{"formula": "the gas-phase silylation Ir(acac)(CO)2 + SiHCl3 → Ir(SiCl3)(CO)2 + Hacac", "case": "Hacac: acetylacetone (enol), acac: acetylacetonate", "xc": "PW6B95-D3(BJ)//ωB97X-D3(BJ)", "remark": "not checked against measurements", "transition-state enthalpy at 298 K (relative to the separated reactants, singlet path, step 2 of 2) [kJ/mol]": 85.3}
{"formula": "SiMe3Cl adsorbed on hydroxylated monoclinic HfO2(-111), with 2.3 terminal OH and 2.3 bridging OH per nm²", "case": "undissociated, 0.76 molecules/nm²", "xc": "HSE06-D3//r²SCAN+rVV10", "remark": "not checked against measurements; at best metastable, as a reacted form is lower in r2SCAN+rVV10", "adsorption energy (negative if bound) [eV]": -0.95}
{"formula": "N dangling bond (backed by three Ga) near the interface of Si3N4 on the polar faces of GaN", "case": "0.8 Å into the GaN from interface 2, the N face, (000-1), of GaN against Si3N4, total charge 0, reaction: N-H + H′2 → N-H′ + HH′", "xc": "r²SCAN", "remark": "one path at one site in one model; more than one step, with one saddle converged; not checked against measurements", "forward barrier [eV]": 1.76, "reverse barrier [eV]": 1.76}
{"formula": "bixbyite In2O3", "case": "(N_O + Ge_In) complex, charge +1, spin 1/2, on the In site with 6 O at a mean 2.18 Å, about C1 symmetry, nucleus: In with 5 O at 2.10 to 2.26 Å and 1 N at 2.50 Å, 2.5 Å from the atom with the most spin", "xc": "HSE06", "remark": "this charge is never the stable one; the isotropic part lacks core polarization", "principal ¹¹⁵In hyperfine value (smallest in size) [MHz]": -170, "principal ¹¹⁵In hyperfine value (middle in size) [MHz]": -207, "principal ¹¹⁵In hyperfine value (largest in size) [MHz]": -210}
{"formula": "proton dissociation step [Ir(H2O)6]^3+ <=> [Ir(OH)(H2O)5]^2+ + H^+ in water", "xc": "ωB97M-V/SMD//B3LYP-D4 with 12 explicit outer waters", "remark": "this method missed its lab check; the method's mean absolute error on like measurements is 1.6 log units", "pKa at 25 °C": 2.9, "standard Gibbs energy of reaction at 25 °C [kJ/mol]": 16.6}
{"formula": "amorphous In-Zn oxide (In:Zn = 1:5)", "case": "Zn atom (bonded to 4 O; 3.29 Å from the defect) at interstitial H (charge -1; as a hydroxyl; nearest metals Zn at 2.4 Å, Zn at 2.5 Å, Zn at 2.5 Å, Zn at 2.6 Å and Zn at 2.7 Å)", "xc": "r²SCAN", "remark": "not checked against measurements; a learned potential made the glass; metals trap two of the electrons, and in HSE06 such forms are almost never as stable as charge +1; includes a lasting rearrangement of the glass; without the cell's charged background, about 0.2 eV higher per unit of positive charge; with the core hole its sign may differ", "initial-state Zn 1s binding-energy shift (relative to its element's mean in the defect-free film) [eV]": -0.46, "initial-state Zn 1s binding-energy shift (relative to the same atom without the defect) [eV]": 0.06}
{"formula": "amorphous indium zinc oxide with an atomic In:Zn ratio of 1:2", "case": "Zn atom (bonded to 5 O; 2.45 Å from the defect) at interstitial H (charge -1; as a hydroxyl; nearest metals Zn at 2.4 Å, Zn at 2.5 Å, In at 2.6 Å, In at 2.6 Å and In at 2.8 Å)", "xc": "r²SCAN", "remark": "such values missed their lab check; a learned potential made the glass; it may ionize in a larger cell; metals trap two of the electrons, and in HSE06 such forms are almost never as stable as charge +1; includes a lasting rearrangement of the glass", "quadrupole coupling C_Q of ⁶⁷Zn [MHz]": -13.2, "field-gradient asymmetry η": 0.78}
{"formula": "Se(OH) + O⁻ channel of DEA to gaseous SeO(OH)", "xc": "r²SCAN-D4//ωB97X-D3(BJ)", "remark": "not checked against measurements", "thermochemical threshold energy at 0 K [eV]": 2.85}